formula; symmetry; case; theory; electron band mass [m0]
ScAgSe2; P-3m1; -; DFT-r2SCAN; 0.57
CsK2InBr4; I4/mmm; at 4 GPa; DFT-PBEsol; 0.36
paratellurite (tellurium dioxide); -; +3% biaxial strain in the (001) plane; SCAN+rVV10; 0.88
RbLi2AsCl6; R-3, No. 148; -; mBEEF; 1.62